CrTa₃Se₆ (P6₃22) by r²SCAN => N_3d(EF) of Cr in states/(eV·Cr atom) 0.83, N_5d(EF) of Ta in states/(eV·Ta atom) 0.43, N_4p(EF) of Se in states/(eV·Se atom) 0.094
TiTaGaC (P-6m2) by r²SCAN => electric field gradient Vzz at Ti 1.54 ×10²¹ V/m², (Vxx − Vyy)/Vzz at the Ti site 0.00, unsigned quadrupole coupling constant (QCC) of Ti 9.19 MHz, highest-frequency Ti NQR line 1.97 MHz, electric field gradient Vzz at Ta 9.90 ×10²¹ V/m², (Vxx − Vyy)/Vzz at the Ta site 0.00
NdBr₂F (R3m) by r2SCAN+rVV10 => effective mass of electrons 0.95 m₀
NaInPo₂ (I4/mcm) by r2SCAN+rVV10 => ab-plane hole mass 0.47 m₀, c-axis hole mass mh,c 1.5 m₀
Cu₄CrSe₄ (I-42m) by HSE06 => calculated energy band gap 0.0 eV
K4CdO3 (Cc) by r2SCAN shifted to the HSE06 gap => calculated onset energy in excess of the band gap Eg 0.22 eV, direct absorption onset at α = 10 μm⁻¹ 3.48 eV, α_direct at λ = 589 nm 0.00 per μm, limiting efficiency of a 0.5-micrometre-thick solar cell based on the direct absorption spectrum 10.6 %
RbReF₈ (P4/nmm) by r²SCAN => calculated lowest direct energy gap with spin–orbit effects 2.25 eV
RbCmSe₂ (R-3m) by r2SCAN+rVV10 => me* (DOS) 1.2 m₀, Nc at 300 K 3.1e+19 cm^-3, energy difference from the first conduction band to the next with the same spin 0.33 eV, mh* 0.78 m₀, hole density-of-states effective mass 1.2 m₀, hole effective density of states (Nv) at 300 K 3.5e+19 cm^-3
Pr₂(C₂O₄)₃·6H₂O (P-1) by r2SCAN+rVV10 => bulk modulus 33 GPa
TlReF₆ (R-3m) by r²SCAN => effective mass of electrons 10.00 m₀
calcium nitride chloride (Ca₂NCl) (R-3m) by r2SCAN shifted to the HSE06 gap => index of refraction at 589 nm for light polarized perpendicular to the c-axis 2.11, refractive index along the c axis at 589 nm 2.12
CaFe₃Si₂ (P6/mmm) by r²SCAN => electric field gradient Vzz at Ca 0.81 ×10²¹ V/m², (Vxx − Vyy)/Vzz at the Ca site 0.00, unsigned quadrupole coupling constant (QCC) of Ca 0.804 MHz, highest-frequency Ca NQR line 0.172 MHz, electric field gradient Vzz at Fe -3.19 ×10²¹ V/m², (Vxx − Vyy)/Vzz at the Fe site 0.87
C₁₁H₁₃NO₃ (P2₁) by r2SCAN with spin–orbit coupling => spin-orbit-induced spin splitting in the valence band 0.00 meV, spin splitting ΔCB 0.00 meV
Dy₃Ir₄Ge₁₃ (Pm-3n) by r²SCAN => shortest Ir–Ge bond length 2.49 Å, shortest Ge–Ge distance 2.59 Å, shortest Dy–Ge bond length 3.12 Å
BaCa₂EuSb₂O (I4mm) by r2SCAN+rVV10 => Eu local moment 6.72 μ_B
AgCdAsO₄ (Fdd2) by r²SCAN => electron effective mass along b 0.27 m₀, electron effective mass along a 0.32 m₀, electron effective mass along c 0.33 m₀
Li₂PbPuCl₈ (P-1) by r2SCAN+rVV10 shifted to the HSE06 gap => calculated onset energy in excess of the band gap Eg 0.43 eV, direct absorption onset at α = 10 μm⁻¹ 4.92 eV, α_direct at λ = 589 nm 0.84 per μm, limiting efficiency of a 0.5-micrometre-thick solar cell based on the direct absorption spectrum 15.6 %
hcp argon (P6₃/mmc) by r2SCAN+rVV10 => avg. Bader charge (Ar) 0.00 e
C₂H₃Cl₃GaN (Pnma) by r2SCAN with spin–orbit coupling => spin-orbit-induced spin splitting in the valence band 0.00 meV, linear-in-k valence-band spin-splitting parameter 0.00 eV Å, spin splitting ΔCB 0.00 meV, spin-splitting coefficient αCB 0.00 eV Å
Y₃IrAg (Fmmm) by r²SCAN => Y 4d electron count per atom (filled states) 2.1, occupied Y 4d band centre relative to EF -1.95 eV, Ir 5d electron count per atom (filled states) 8.0, occupied Ir 5d band centre relative to EF -2.94 eV, Ag 4d electron count per atom (filled states) 9.7, occupied Ag 4d band centre relative to EF -5.00 eV
Sc₅Zn (C2/m) by r²SCAN => N_3d(EF) of Sc in states/(eV·Sc atom) 0.98, N_3d(EF) of Zn in states/(eV·Zn atom) 0.019
NbWSe4 (P-6m2) by r2SCAN+rVV10 => N_4d(EF) of Nb in states/(eV·Nb atom) 0.55, N_5d(EF) of W in states/(eV·W atom) 0.054, N_4p(EF) of Se in states/(eV·Se atom) 0.042
RuBi₄Cl₂ (I4/m), Ru-99 Mossbauer data by r2SCAN+rVV10 => isomeric shift of ruthenium referred to Ru metal -0.55 mm/s, Ru quadrupole interaction eQV_zz -0.29 mm/s, electric field gradient Vzz at Ru -3.72 ×10²¹ V/m², (Vxx − Vyy)/Vzz at the Ru site 0.00
Ba12IrAu6 (R-3) by r²SCAN => avg. Bader charge (Ba) 1.04 e, avg. Bader charge (Ir) -2.05 e, avg. Bader charge (Au) -1.74 e
Nb₃Fe₄B₇ (Cmcm) by r²SCAN => avg. Bader charge (Nb) 1.48 e, avg. Bader charge (Fe) 0.18 e, avg. Bader charge (B) -0.73 e
TiMo₃ (Fm-3m) by r²SCAN => enthalpy of formation -0.1 eV per atom
RhPaTiO₆ (P4₂nm) by r²SCAN => shortest Ti–O bond length 1.94 Å, shortest Rh–O bond length 2.04 Å, shortest Pa–O bond length 2.15 Å
Mg₂Au₅Ga (Pbam) by r²SCAN => avg. Bader charge (Mg) 1.64 e, avg. Bader charge (Au) -0.79 e, avg. Bader charge (Ga) 0.65 e
Ba₂Ag₃InGa₄ (P-4m2) by r²SCAN => reflectance at 450 nm 48 %, reflectance at 550 nm 58 %, reflectance at 633 nm 63 %, reflectance at 650 nm 63 %
ScHf₂ZrAs₄ (P2/m) by r²SCAN => stiffness coefficient c46 39.3 GPa
BaMn₃(PO₄)₃ (Imma) by r2SCAN+U => effective mass of electrons 1.30 m₀
Sc₃B₄ (Immm) by r²SCAN => calculated energy band gap 0.0 eV